Relaxed structures from a DFT study of the gas-phase abstraction Ir(acac)3 + CH3 → Ir(CH3C(O)CHC(CH2)O)(acac)2 + CH4; acac: acetylacetonate

They can include metastable forms and fragments. Learned potentials proposed many of the starting structures.

A free molecule (15 C, 20 H, 1 Ir and 6 O atoms, doublet), relaxed in ωB97X-D3(BJ):
42
pbc="F F F"
Ir 0.021 -0.013 -0.102
C 1.167 -0.388 -4.146
H 0.61 -1.285 -4.424
H 1.793 0.116 -4.885
C 1.059 0.114 -2.806
O 0.295 -0.553 -2.015
C 1.792 1.284 -2.479
H 2.389 1.717 -3.282
C 1.835 1.946 -1.24
C 2.683 3.185 -1.088
H 3.188 3.466 -2.022
H 3.436 3.01 -0.304
H 2.047 4.018 -0.752
O 1.216 1.605 -0.182
C -2.011 -3.733 0.431
H -2.783 -3.379 1.131
H -2.476 -3.799 -0.565
H -1.664 -4.727 0.739
C -0.891 -2.721 0.38
O -1.267 -1.55 0.054
C 0.421 -3.129 0.681
H 0.556 -4.178 0.941
C 1.578 -2.329 0.682
C 2.907 -2.951 1.036
H 3.609 -2.796 0.202
H 3.321 -2.433 1.914
H 2.824 -4.025 1.25
O 1.644 -1.088 0.41
C -3.377 2.537 -0.57
H -4.024 1.834 -1.118
H -3.981 3.104 0.15
H -2.941 3.226 -1.309
C -2.266 1.76 0.095
O -1.526 1.119 -0.717
C -2.141 1.798 1.495
H -2.87 2.405 2.032
C -1.176 1.138 2.278
C -1.2 1.307 3.779
H -0.246 1.75 4.102
H -2.031 1.94 4.117
H -1.278 0.315 4.25
O -0.242 0.385 1.857

The reactants' complex (16 C, 24 H, 1 Ir and 6 O atoms, doublet), relaxed in ωB97X-D3(BJ):
47
pbc="F F F"
Ir 0.009 -0.394 0.082
C 3.609 1.613 1.212
H 4.286 2.281 0.664
H 3.224 2.132 2.103
H 4.166 0.731 1.561
C 2.444 1.155 0.368
O 1.636 0.383 0.977
C 2.342 1.594 -0.963
H 3.132 2.256 -1.319
C 1.321 1.29 -1.882
C 1.353 1.92 -3.253
H 2.333 2.355 -3.489
H 1.082 1.169 -4.009
H 0.594 2.718 -3.281
O 0.314 0.541 -1.676
C -1.109 -1.913 3.918
H -1.716 -1.496 4.731
H -1.549 -2.864 3.58
H -0.098 -2.135 4.293
C -0.997 -0.976 2.74
O -0.321 -1.442 1.77
C -1.619 0.285 2.802
H -2.158 0.516 3.72
C -1.626 1.276 1.805
C -2.368 2.568 2.047
H -2.787 2.628 3.06
H -1.686 3.414 1.876
H -3.183 2.653 1.311
O -1.061 1.209 0.667
C 1.753 -3.919 -1.585
H 1.334 -4.741 -2.181
H 2.2 -4.325 -0.665
H 2.558 -3.428 -2.152
C 0.714 -2.89 -1.211
O 1.175 -1.909 -0.546
C -0.622 -3.084 -1.604
H -0.834 -3.988 -2.174
C -1.715 -2.238 -1.342
C -3.084 -2.619 -1.853
H -3.785 -2.663 -1.006
H -3.441 -1.83 -2.534
H -3.083 -3.582 -2.379
O -1.69 -1.142 -0.699
C -0.264 4.222 -0.871
H 0.794 4.485 -0.793
H -0.98 4.967 -1.225
H -0.595 3.218 -0.593
